* MoAsBr (No. 160), P = 2 GPa: LDA volume 18.7 A^3/atom